Simulation summary

Q: What does HSE06 on r2SCAN geometries give for zirconia (P4_2/nmc) (tetragonal structure, in shear on (010) along [001], other stresses relaxed) (remark: on a coarse k-mesh that may miss the band edges)?
A: The band gap (at r2SCAN's highest stress) is 5.72 eV.

Task: estimate the r2SCAN+rVV10//rev-vdW-DF2 result for adsorbed Si2 on Al/Co-terminated CoAl(110) (remark: the same calculation in rev-vdW-DF2 missed its lab check; the slab's lower magnetic state isn't used).
Answer: formation energy (against SiH4(g) and H2(g)) -1.42 eV

Q: What does PBEsol + Boltzmann transport give for CsCl-type LiPb (remark: the same calculation in r2SCAN missed its lab check; the phonons aren't converged; the lattice has imaginary phonons at 295 K in one or more functionals)?
A: The phonon-limited resistivity at 295 K is 12.7 μΩ cm, the phonon-limited resistivity at 373 K is 16.1 μΩ cm and the phonon-limited resistivity at 673 K is 28.9 μΩ cm.

Task: estimate the HISS result for a complex of added fluorine and a trivalent carbon center (back-bonded to three Si) near the interface in structural model 3 of SiO2-covered polar-face 4H-SiC (distance from interface 2 0.9 Å, within 4H-SiC, (000-1) C-face in contact with SiO2) (remark: one site in one model; one charge is only metastable; a lower structure may be missing; a nearby site is lower; a lower state of another sort isn't counted; the same calculation in HSE06 missed its lab check).
Answer: transition level above valence band of 4H-SiC (0/-1) 3.87 eV

Task: estimate the rev-vdW-DF2//r2SCAN+rVV10 result for the reaction Cl(g) → Cl(surface) on initially unpassivated, dimerized silicon (100) in the buckled p(2×2) structure, after adsorbing 5.1 chlorine atoms per nm² (surface unit cell of 1.18 nm²) (remark: r2SCAN+rVV10 missed its lab check on metals).
Answer: mean reaction energy (from zero up to this coverage) -4.02 eV

Task: estimate the LC-ωPBE-D3(BJ)/SMD//B3LYP-D4 result for the aqueous cleavage of the Si-O bond of Si(OH)3-OH by HF2⁻ with NH4⁺ (3 further explicit waters, etchant at 1 mol/L, its parts already together, associative path) (remark: this method missed its lab check).
Answer: Gibbs energy of the reactant complex relative to the separated reactants (25 °C) 15.4 kJ/mol, Gibbs energy of the first transition state relative to the separated reactants (Si-F forms and H transfer, 25 °C) 50.5 kJ/mol, Gibbs energy of the first intermediate relative to the separated reactants (adduct, 25 °C) 37.7 kJ/mol, Gibbs energy of the second intermediate relative to the separated reactants (adduct, 25 °C) 31.5 kJ/mol, Gibbs energy of the third transition state relative to the separated reactants (Si-O breaks, 25 °C) 35.7 kJ/mol and Gibbs energy of the product complex relative to the separated reactants (25 °C) 5.2 kJ/mol

Task: estimate the DFT-r2SCAN result for a Zn atom (bonded to 5 O at 1.99 to 2.38 Å) in amorphous GaZnO_x (Ga/Zn = 5/1) (defect-free, melt-quenched sample 2) (remark: such values missed their lab check; a learned potential made the glass; the sign means little, as η is near 1).
Answer: quadrupole coupling C_Q of ⁶⁷Zn 11.1 MHz and field-gradient asymmetry η 0.98

Q: What does B2GP-PLYP-D3(BJ)//ωB97X-D3(BJ) give for the gas-phase ion-pair formation e⁻ + InMe3(CO) → InMe3⁻ + CO⁺ + e⁻ (remark: not checked against measurements)?
A: The thermochemical threshold energy at 0 K is 14.02 eV.

Q: What does PBEsol + dilute-defect thermodynamics give for a Ti_Si center in pentatitanium trisilicide (P6_3/mcm) (remark: not checked against measurements)?
A: The effective formation energy at low temperature (stoichiometric crystal) is 1.46 eV.

Task: estimate the DFT-HSE06 result for a B_O center in ferroelectric lithium niobate (remark: the host's gap is unsure).
Answer: transition level above valence band (+3/+2) 4.40 eV, transition level below conduction band (+3/+2) 0.83 eV, transition level above valence band (+2/-1) 4.48 eV, transition level below conduction band (+2/-1) 0.75 eV, transition level above valence band (-1/-3) 4.75 eV and transition level below conduction band (-1/-3) 0.48 eV

Task: estimate the transition-state theory on r2SCAN+rVV10 result for tetrakis(dimethylamido)titanium adsorbed on amorphous SiO2 with 4.1 OH/nm² (1.45 nm² periodic slab, gas held at 10 Pa) (remark: not checked against measurements; one patch of a glass that a learned potential made; the slab has a lower form).
Answer: log10 of the equilibrium fractional coverage by the intact molecule, ignoring reactions (250 °C) -4.5

Task: estimate the DFT-HSE06 result for vanadium on the Si site in beta-silicon nitride (chemical potentials referenced to the elemental phases) (remark: a hybrid suits this metal reservoir poorly; not checked against measurements).
Answer: formation energy with Fermi level in mid gap 1.03 eV, most stable charge with Fermi level in mid gap -1 e, formation energy with Fermi level at valence band top (charge +1) 0.08 eV, formation energy with Fermi level at valence band top (charge 0) 1.22 eV, formation energy with Fermi level at valence band top (charge -1) 3.92 eV and formation energy with Fermi level at valence band top (charge -2) 9.00 eV

Task: estimate the HISS + one-dimensional multiphonon theory with HSE06 coupling result for the V_Si–B_Ge pair in zinc-blende SiGe (F-43m) (atomically ordered alloy, net magnetization 1 μB/cell (q = 0), 2 μB/cell (q = -1)) (remark: the spin is unsure; the carrier changes its orbital on the way; from an extrapolated curve; other routes probably dominate; such values missed their lab check badly, and real capture can be far faster).
Answer: direct multiphonon capture cross-section at 300 K (electron capture at charge 0) 3.1e-23 cm² and direct multiphonon capture cross-section at 300 K (hole capture at charge -1) 6.6e-18 cm²

Task: estimate the r2SCAN+rVV10 result for ZrO2 in the antipolar orthorhombic Pbca structure with a non-compensated O vacancy content of 6.25% (per O site) (Zr32O60 supercell, zero stress) (remark: not checked against measurements).
Answer: shortest edge of the pseudocubic cell 5.037 Å, middle edge of the pseudocubic cell 5.040 Å and longest edge of the pseudocubic cell 5.261 Å

Q: What does HSE06 on r2SCAN geometries give for a Ga atom (bonded to 4 O at 1.81 to 1.90 Å) in amorphous InGaO_x (In/Ga = 1/1) (defect-free, melt-quenched sample 2) (remark: such values missed their lab check; a learned potential made the glass; the sign means little, as η is near 1)?
A: The quadrupole coupling C_Q of ⁷¹Ga is 27.6 MHz.

Q: What does CCSD(T)//ωB97X-D3(BJ) give for the gas-phase ion-pair dissociation e⁻ + PH2F → PHF⁺ + H⁻ + e⁻ (remark: not checked against measurements)?
A: The thermochemical threshold energy at 0 K is 11.92 eV.